Computed values

crystal & case & functional & remark & result \\
\hline
bare Ir(111) & C atom (bonded to 2 O and C, and to Ir of the surface) of intact adsorbed CF3COOH, coverage 0.98 per nm² & r2SCAN on r2SCAN+rVV10 geometries & - & ground-state Bader charge of C 0.96 e; final-state Bader charge of C, including the core-hole charge 0.06 e; Bader electron gain ΔN of the adsorbate in response to core ionization (overestimates the transferred charge) 0.80 \\
Mo(110), with half a layer of O in threefold hollows (2×1) & C atom (bonded to 3 H and C) of intact adsorbed butanal, coverage 0.89 per nm² & r2SCAN on r2SCAN+rVV10 geometries & the hole is probably overscreened in this small cell & final-state Bader charge of C, including the core-hole charge -1.09 e; Bader electron gain ΔN of the adsorbate in response to core ionization (overestimates the transferred charge) 0.31 \\
bare Co(0001) surface & C atom (in CH3In; bonded to 3 H and In) of reacted InMe3 (split into CH3In (on Co) and 2 × CH3 (on Co)), coverage = 1.19/nm2 & r2SCAN on r2SCAN+rVV10 geometries & other products may be lower; the hole is probably overscreened in this small cell; a charge-transfer final state, so the main line may lie higher & final-state Bader charge of C, including the core-hole charge -1.19 e; Bader electron gain ΔN of the adsorbate in response to core ionization (overestimates the transferred charge) 0.93 \\
β-Si3N4(0001) with 6.0 NH2 and 6.0 NH per nm² & C atom (bonded to 3 H and In; one of 3 alike) of intact adsorbed InMe3, coverage 0.67 per nm² & r2SCAN on r2SCAN+rVV10 geometries & - & ground-state Bader charge of C -0.37 e; final-state Bader charge of C, including the core-hole charge -1.19 e; Bader electron gain ΔN of the adsorbate in response to core ionization (overestimates the transferred charge) 0.09; max–min spread in initial-state C 1s chemical shifts among like atoms 0.11 eV \\
bare W(110) surface & C atom (in C5MoO5; bonded to O and Mo; one of 3 alike) of reacted Mo(CO)6 (split into C5MoO5 (on W) and CO (on W)), coverage = 0.88/nm2 & r2SCAN on r2SCAN+rVV10 geometries & other products may be lower & ground-state Bader charge of C 0.87 e; final-state Bader charge of C, including the core-hole charge 0.22 e; Bader electron gain ΔN of the adsorbate in response to core ionization (overestimates the transferred charge) 0.98; max–min spread in initial-state C 1s chemical shifts among like atoms 0.09 eV \\
clean amorphous InGaZnO$_{4}$ surface & C atom (in C6H16NSi; bonded to H, 2 C and N; one of 2 alike) of reacted SiH3(NiPr2) (split into C6H16NSi (on Ga and O) and H (on Zn)), coverage = 0.86/nm2 & r2SCAN on r2SCAN+rVV10 geometries & one small patch, and a learned potential made the glass; other products may be lower & ground-state Bader charge of C 0.26 e; final-state Bader charge of C, including the core-hole charge -0.78 e; Bader electron gain ΔN of the adsorbate in response to core ionization (overestimates the transferred charge) 0.14; max–min spread in initial-state C 1s chemical shifts among like atoms 0.15 eV \\
α-quartz SiO2(0001) with 9.7 geminal silanols per nm² & C atom (in C12H33HfN4; bonded to 2 H, N and C; C-N 1.45 Å, C-C 1.53 Å; one of 3 alike) of reacted Hf(NEtMe)4 (turned into C12H33HfN4 (with H from the slab, on O)), coverage 0.70 per nm² & r2SCAN on r2SCAN+rVV10 geometries & other products may be lower & ground-state Bader charge of C 0.42 e; final-state Bader charge of C, including the core-hole charge -0.71 e; Bader electron gain ΔN of the adsorbate in response to core ionization (overestimates the transferred charge) 0.07; max–min spread in initial-state C 1s chemical shifts among like atoms 0.10 eV \\
O-precovered Ru(0001) (0.25 ML, hcp sites, 2×2) & C atom (bonded to 3 C and Ru; one of 2 alike) of intact adsorbed Ru(EtCp)2, coverage = 0.99/nm2 & r2SCAN on r2SCAN+rVV10 geometries & - & ground-state Bader charge of C -0.07 e \\
4H-SiC & $\mathrm{N_{C}}$-$\mathrm{P_{C}}$, 4H, q = 0, sites: C (4 Si at 1.89 Å) and C (4 Si at 1.88–1.90 Å) & DFT-r2SCAN & - & Bader partial charge q on one carbon atom lying 5.6 Å from the defect center -2.74 e \\
pristine (010) facet of Pnma NiSi (smallest lattice constant b) & C atom (in C2H5S; bonded to 2 H, C and S) of reacted EtSH (split into C2H5S (on Si) and H (on Si)), coverage = 0.89/nm2 & r2SCAN on r2SCAN+rVV10 geometries & the thin slab distorts; the surface is metastable, as it has a lower form; other products may be lower & ground-state Bader charge of C -0.07 e; final-state Bader charge of C, including the core-hole charge -1.08 e; Bader electron gain ΔN of the adsorbate in response to core ionization (overestimates the transferred charge) 0.58 \\
bare, unpassivated (110) NiAl & C atom (bonded to 3 H and N; C-N 1.45 Å; one of 2 alike) of intact adsorbed Ti(NMe2)4, coverage = 1.08/nm2 & r2SCAN on r2SCAN+rVV10 geometries & - & ground-state Bader charge of C 0.41 e \\
hydroxylated α-Al$_{2}$O$_{3}$(0001) slab carrying 15.3 bridging OH groups per square nanometer of surface & C atom (in C8H8O2Ru; bonded to 2 H and 2 C; one of 2 alike) of the adsorbed product of the step Ru(chd)(CO)3 → Ru(chd)(CO)2* + CO (chd = 1,3-cyclohexadiene), coverage = 0.73/nm2 & r2SCAN on r2SCAN+rVV10 geometries & the product may have lower forms & ground-state Bader charge of C 0.06 e; final-state Bader charge of C, including the core-hole charge -1.05 e; Bader electron gain ΔN of the adsorbate in response to core ionization (overestimates the transferred charge) 0.11; max–min spread in initial-state C 1s chemical shifts among like atoms 0.06 eV \\
adsorbate-free CoSi$_{2}$(111) cut to expose an intact Si-Co-Si sandwich layer & C atom (bonded to 3 H and N; C-N 1.45 Å; one of 2 alike) of intact adsorbed Ta(NMe2)5, coverage = 0.91/nm2 & r2SCAN on r2SCAN+rVV10 geometries & at best metastable, as a reacted form is lower; the hole is probably overscreened in this small cell; a charge-transfer final state, so the main line may lie higher & final-state Bader charge of C, including the core-hole charge -0.80 e; Bader electron gain ΔN of the adsorbate in response to core ionization (overestimates the transferred charge) 0.68 \\
bare RuAl(110) & C atom (in C8H10O2Ru; bonded to O and Ru, and to 2 Ru and Al of the surface; one of 2 alike) of reacted tricarbonyl(2,3-dimethylbutadiene)ruthenium (split into C8H10O2Ru (on Al and Ru) and CO (on Ru)), coverage 1.00 per nm² & r2SCAN on r2SCAN+rVV10 geometries & other products may be lower & ground-state Bader charge of C 0.34 e; final-state Bader charge of C, including the core-hole charge -0.33 e; Bader electron gain ΔN of the adsorbate in response to core ionization (overestimates the transferred charge) 1.04 \\
bare Si(100), with buckled dimers (p(2×2)) & C atom (bonded to 3 H and S) of intact adsorbed MeSH, coverage 0.85 per nm² & r2SCAN on r2SCAN+rVV10 geometries & at best metastable, as a reacted form is lower & ground-state Bader charge of C -0.13 e \\
bare C54-TiSi2(001) & C atom (bonded to 3 H and C) of intact adsorbed acetic acid, coverage 0.64 per nm² & r2SCAN on r2SCAN+rVV10 geometries & the thin slab distorts; the surface is metastable, as it has a lower form & ground-state Bader charge of C 0.00 e; final-state Bader charge of C, including the core-hole charge -1.13 e; Bader electron gain ΔN of the adsorbate in response to core ionization (overestimates the transferred charge) 0.38 \\